First-principles data

Within DFT-PBEsol, KNaBi₈O₁₂I₂ [No. 71] is found to have a highest Gamma-point phonon wavenumber of the calculated cell of 660.7 cm-1.
Within DFT-PBE, Na2SeO4 [Fddd] is found to have a highest Gamma-point phonon wavenumber of the calculated cell of 834.4 cm-1.
Within rigid-ion Morse (force field), Li₄Zn₂SiGeO₈ [No. 6] is found to have a highest Gamma-point phonon wavenumber of the calculated cell of 872.3 cm-1.
Na₆S₅O [No. 157] was studied in DFT-PBEsol, where its highest Gamma-point phonon wavenumber of the calculated cell equals 675.0 cm-1.
Within DFT-PBE, ScAlN₂ [No. 115] is found to have a highest Gamma-point phonon wavenumber of the calculated cell of 650.3 cm-1.
AlGa₃O₆ [No. 8] was studied in SevenNet-0 (machine-learned potential), where its highest Gamma-point phonon wavenumber of the calculated cell equals 722.0 cm-1 and its mixing energy relative to Ga₂O₃ and Al₂O₃ in the C2/m structure equals -2.415 meV atom⁻¹.
3C-silicon carbide was studied in DFT-PBE, where its highest Gamma-point phonon wavenumber of the calculated cell equals 802.6 cm-1 and its mixing energy relative to C and Si in the Fd-3m structure equals -271.6 meV atom⁻¹.
arsenic pentafluoride (AsF₅) [No. 87] was studied in PBE+D3(BJ), where its highest Gamma-point phonon wavenumber of the calculated cell equals 751.1 cm-1.
Ba2ZrTiO6 [P4mm] was studied in DFT-PBEsol, where its highest Gamma-point phonon wavenumber of the calculated cell equals 754.9 cm-1.
Cd4SeS3 [P-43m] was studied in PET-OMat-S (machine-learned potential), where its highest Gamma-point phonon wavenumber of the calculated cell equals 261.4 cm-1 and its mixing energy relative to CdS and CdSe in the F-43m structure equals 4.451 meV atom⁻¹.
SnGeO₄ [No. 3] was studied in MACE-MPA-0 (machine-learned potential), where its highest Gamma-point phonon wavenumber of the calculated cell equals 789.6 cm-1.
Within PET-MAD-S 1.6 (machine-learned potential), Cd₄H₅F₃ [No. 215] is found to have a highest Gamma-point phonon wavenumber of the calculated cell of 975.5 cm-1.
Cd4Se3S [P-43m] was studied in Stillinger-Weber (force field), where its highest Gamma-point phonon wavenumber of the calculated cell equals 344.4 cm-1 and its mixing energy relative to CdSe and CdS in the F-43m structure equals 3.546 meV atom⁻¹.
Within rigid-ion Morse (force field), MgZn₃O₄ [No. 215] is found to have a highest Gamma-point phonon wavenumber of the calculated cell of 626.3 cm-1 and a mixing energy relative to ZnO and MgO in the F-43m structure of -0.14 meV atom⁻¹.
Within PET-OMAD-S (machine-learned potential), LiAg₃Se₂ [No. 12] is found to have a highest Gamma-point phonon wavenumber of the calculated cell of 248.9 cm-1.
TeSe [No. 3] was studied in PET-OMat-S+D3(BJ) (machine-learned potential), where its highest Gamma-point phonon wavenumber of the calculated cell equals 182.6 cm-1 and its mixing energy relative to Te and Se in the P3121 structure equals 3.486 meV atom⁻¹.
Within DFT-PBE, Mg₃Zn₂CdS₃Se₃ [No. 8] is found to have a highest Gamma-point phonon wavenumber of the calculated cell of 331.4 cm-1, a mixing energy relative to MgZnSSe and MgCdSSe in the R3m structure of -3.662 meV atom⁻¹ and a mh* (harmonic average over directions) of 0.441 m_0.
Within DFT-r2SCAN, Cd₄STeSe₂ [No. 6] is found to have a highest Gamma-point phonon wavenumber of the calculated cell of 260.2 cm-1 and a mixing energy relative to Cd₄SSe₃ and Cd₄STe₃ in the Pmm2 structure of 7.278 meV atom⁻¹.
Within CHGNet 0.3.0 (machine-learned potential), Li2MnFeAs2O8 [Pmc21] (remark: not the ground state) is found to have a highest Gamma-point phonon wavenumber of the calculated cell of 756.6 cm-1 and a mixing energy relative to LiMnAsO₄ and LiFeAsO₄ in the Pnma structure of -0.429 meV atom⁻¹.
MoWO6 [P4mm] was studied in DFT-PBE, where its highest Gamma-point phonon wavenumber of the calculated cell equals 986.2 cm-1.
SnPbTe₂ [No. 123] was studied in DFT-PBE, where its highest Gamma-point phonon wavenumber of the calculated cell equals 78.75 cm-1.
Tl2InSbS4 [I-42m] was studied in PET-MAD-S 1.6 (machine-learned potential), where its highest Gamma-point phonon wavenumber of the calculated cell equals 344.2 cm-1.
Within DFT-PBE, Ti₂Si₂N₄SO [No. 8] is found to have a highest Gamma-point phonon wavenumber of the calculated cell of 954.3 cm-1.
Within SevenNet-0 (machine-learned potential), Pb₃Hf₂TiO₉ [No. 8] is found to have a highest Gamma-point phonon wavenumber of the calculated cell of 777.5 cm-1.